We ran r2SCAN on Zr-doped wurtzite Al0.75Sc0.25N with Zr on 6.25% of cation sites and charge-compensating vacancies on 2.08% of cation sites (stress-free, Al32Sc12Zr3N48 SQS supercell, one configuration, monodomain) (remark: the same calculation in r2SCAN+rVV10 missed its lab check) and found that its piezoelectric constant d33 is 19.8 pm/V, its piezoelectric constant d31 is -6.8 pm/V, its piezoelectric constant d15 is -1.9 pm/V and its piezoelectric constant d33,f of a clamped film (along c) is 12.06 pm/V.
We ran DLPNO-CCSD(T)/CBS//B3LYP-D4 plus ωB97M-V/SMD solvation on the aqueous cleavage of the Si-C bond of SiF3-CH3 (a cluster model of a low-k organosilicate) by F⁻ (4 further explicit waters, etchant at 1 mol/L, associative path) (remark: this method missed its lab check) and found that its Gibbs energy of the reactant complex relative to the separated reactants (25 °C) is 35.5 kJ/mol, its Gibbs energy of the first intermediate relative to the separated reactants (adduct, 25 °C) is -1.8 kJ/mol, its Gibbs energy of the second transition state relative to the separated reactants (Si-O forms, 25 °C) is 19.6 kJ/mol, its Gibbs energy of the second intermediate relative to the separated reactants (adduct, 25 °C) is 22.0 kJ/mol, its Gibbs energy of the third transition state relative to the separated reactants (Si-C breaks and H transfer, 25 °C) is 127.8 kJ/mol and its Gibbs energy of the product complex relative to the separated reactants (25 °C) is -109.0 kJ/mol.
We ran r2SCAN on cubic W (space group #229) (relaxed [111] tensile loading at a fixed hydrostatic pressure of 8 GPa, with the pressurized crystal as the stress and strain reference) and found that its distance between the W-W neighbours that the load stretches most (at 0% tensile strain) is 2.721 Å, its distance between the W-W neighbours that the load stretches most (at 1% tensile strain) is 2.748 Å, its distance between the W-W neighbours that the load stretches most (at 2.5% tensile strain) is 2.789 Å, its distance between the W-W neighbours that the load stretches most (at 5% tensile strain) is 2.857 Å, its distance between the W-W neighbours that the load stretches most (at 7.5% tensile strain) is 2.925 Å and its distance between the W-W neighbours that the load stretches most (at 10% tensile strain) is 2.993 Å.
When the reaction Rh(acac)(CO)2* → Rh(acac)(CO)* + CO* on Rh(211) (acac: acetylacetonate) is calculated with harmonic transition-state theory on RPBE//rev-vdW-DF2, the log10 of the forward rate constant in s⁻¹ (200 °C) is 12.3, the log10 of the forward rate constant in s⁻¹ (300 °C) is 12.5, the log10 of the forward rate constant in s⁻¹ (400 °C) is 12.6, the log10 of the backward rate constant in s⁻¹ (300 °C, per site at unit coverages) is 8.5 and the log10 of the reaction probability per collision from the gas (300 °C) is 0.0.
When the gas-phase protolysis Pt(MeCp)(CH3)3 + HI → Pt(CH3)3I + MeCpH (MeCpH: 1-methylcyclopentadiene) is calculated with transition-state theory with Eckart tunneling on PBE0-D3(BJ)//ωB97X-D3(BJ) (remark: the same calculation in ωB97M-V missed its lab check on rates), the log10 of the rate constant in cm³ molecule⁻¹ s⁻¹ (100 °C, high-pressure limit) is -20.0, the log10 of the rate constant in cm³ molecule⁻¹ s⁻¹ (200 °C, high-pressure limit) is -18.8, the log10 of the rate constant in cm³ molecule⁻¹ s⁻¹ (300 °C, high-pressure limit) is -17.9 and the log10 of the rate constant in cm³ molecule⁻¹ s⁻¹ (400 °C, high-pressure limit) is -17.3.
When one Kr atom in fluorosilicate glass (SiOF) with 7% F (modelled as Si36F8O68) (at one cell's bottleneck, in a ring of 11 Si and 11 O atoms, centred 1.65 Å from the nearest atom of the undisturbed glass, closest contact Kr to F 2.71 Å) is calculated with r²SCAN+rVV10 (remark: the glass is a bond-switching model), the length of the hop over the barrier is 2.8 Å, the largest net move of an atom of the glass in the hop over the barrier is 1.5 Å, the barrier of that single hop from its shallower side (at coarser settings) is 0.15 eV and the barrier of that single hop from its deeper side (at coarser settings) is 0.38 eV.
We ran r2SCAN on an interstitial carbon atom in beta-Si3N4 (space group #176) (Cs geometry, charge q = +3) and found that its mean distance from C to 3 N neighbours (for the defect's C) is 1.433 Å and its net spin moment is 1 μB.
When one Kr atom in amorphous AlN network (single-cell bottleneck, center-to-nearest-atom distance 1.99 Å in the pristine glass, closest approach 2.35 Å between Kr and Al) is calculated with transition-state theory on r²SCAN+rVV10 (remark: not checked against measurements; a learned potential made the glass; bonds of the glass change; a lower path may be missing; uncertain by an order of magnitude or more; a real film may be far more permeable), the log10 of the permeability in mol/(m s Pa) (that cell's, dilute gas, 25 °C) is -160.0, the log10 of the permeability in mol/(m s Pa) (that cell's, dilute gas, 200 °C) is -106.3 and the log10 of the permeability in mol/(m s Pa) (that cell's, dilute gas, 400 °C) is -79.1.
We ran HSE06 on a magnesium substitutional on indium in cubic In3AlAs4 (space group #215) (atomically ordered alloy) (remark: not checked against measurements) and found that its highest stable charge is 0.00 e and its lowest stable charge is -1 e.
When N2H4* + F* → NH2NH* + HF* on Mo(110) predosed to 10.7 F per nm² (in-plane cell area 1.12 nm²) is calculated with rev-vdW-DF2 (remark: this method missed its lab check on clean surfaces' barriers; the layer rearranges into a higher form than its reference, and a lower one may exist; the layer has a lower arrangement that the search missed), the activation barrier from the separately adsorbed reactants is 1.29 eV.
When H3PO4-mediated Si–N bond breaking with H3O⁺ participation in the SiF3-NHSiH3 cluster model of SiN_x in aqueous media (1 M pre-complexed etchant, +3 explicit H2O, associative route) is calculated with LC-ωPBE-D3(BJ)/SMD//B3LYP-D4 (remark: this method missed its lab check; in ωB97M-V/SMD it lies below a neighboring minimum, so is no barrier from that side), the Gibbs energy of the first transition state relative to the separated reactants (Si-O forms, 25 °C) is 26.9 kJ/mol.
When an adlayer of atomic N on Co/Si-terminated CoSi2(110) (1.21 nm² cell) is calculated with RPBE//rev-vdW-DF2 (remark: not checked against measurements; the surface itself rearranges; lies above a mixture of thinner and denser layers in rev-vdW-DF2; may be far too high, as forms that rebuild the surface were set aside), the mean formation energy per adsorbate (9.9 per nm², against N2(g)) is -0.03 eV and the mean formation energy per adsorbate (13.2 per nm², against N2(g)) is 0.00 eV.
When a substitutional fluorine impurity (F_O) in an amorphous oxide of Ga and Zn in the atomic ratio 5:1 (O site originally coordinated by three Ga at 1.83, 1.84 and 1.92 Å, Fermi level at the CBM, relative to ½F2 and ½O2) is calculated with HISS (remark: a learned potential made the glass; not checked against measurements; one site in one model), the formation energy (charge +1) is 1.45 eV.
We ran r²SCAN+rVV10 on the etch step HCl(g) → Cl (on 1 Ga) + H (on 1 As) (HCl splitting its H-Cl bond, starting over Ga and As) on bare In0.5Ga0.5As(110) (1.46 nm² cell) (remark: the alloy is an ordered stand-in) and found that its change in the cell's outward dipole (with the products adsorbed, from the surface before the step) is -0.21 e Å.
We ran transition-state theory on RPBE//r²SCAN+rVV10 on the reaction H2(g) + Cl* → H* + HCl(g) (exchange with a surface group; the two bonds swap partners) at a surface Si atom on Cl-covered Si(001)-2×1, strained by −1.5% in its plane (2.29 nm² cell) (remark: not checked against measurements) and found that its log10 of the rate of crossing the barrier in s⁻¹ (from the gas at 1 Torr, per free site, 400 °C) is -14.0, its log10 of the rate of crossing the barrier in s⁻¹ (from the gas at 1 Torr, per free site, 600 °C) is -9.8, its log10 of the rate of crossing the barrier in s⁻¹ (from the gas at 1 Torr, per free site, 800 °C) is -7.2 and its log10 of the rate of crossing the barrier in s⁻¹ (from the gas at 1 Torr, per free site, 1000 °C) is -5.3.
When intact adsorbed HfCl4 on clean GaAs(110) (0.74 nm⁻² coverage) is calculated with r²SCAN on r²SCAN+rVV10 geometries, the shift of the vacuum level by the adsorbate (relative to the adsorbate-free surface) is 0.52 eV.